DFT results

Hf₃Nb₅Ru₄ (I4/mmm), uniaxially strained by +1% along [001] / PBEsol (remark: without LO-TO splitting) / highest optical phonon frequency at Γ 228 cm^-1
ordered MgSe₀.₅Te₀.₅ (R-3m), at 1 GPa / r2SCAN (remark: without LO-TO splitting) / highest optical phonon frequency at Γ 313 cm^-1
La₂RhGe (Amm2) / HSE06 (remark: without LO-TO splitting) / highest optical phonon frequency at Γ 174 cm^-1
In₂Al₄N₃As₃ (P3m1) / MACE-MPA-0 (machine-learned potential) (remark: without LO-TO splitting) / highest optical phonon frequency at Γ 661 cm^-1
Bi₄Se₂S (R-3m), at 1.5 GPa / rVV10 (remark: without LO-TO splitting) / highest optical phonon frequency at Γ 204 cm^-1
MgCd₃SeTe₃ (P3m1) / r2SCAN (remark: without LO-TO splitting) / highest optical phonon frequency at Γ 264 cm^-1
Au₄Sn₂Se₃STe₂ (P1), lattice fixed to that of Ag₄Sn₂Se₃STe₂ / PBEsol (remark: without LO-TO splitting) / highest optical phonon frequency at Γ 354 cm^-1
ordered In₀.₈Al₀.₂Sb (I-4m2) / r2SCAN (remark: without LO-TO splitting) / highest optical phonon frequency at Γ 306 cm^-1